DFT results

formula, space group, functional, density of states within about 0.4 eV of the Fermi energy [states/eV per atom]
B4Ge, #166, r2SCAN, 0.045
ordered Hf0.75Ti0.25N, #11, PBEsol, 0.327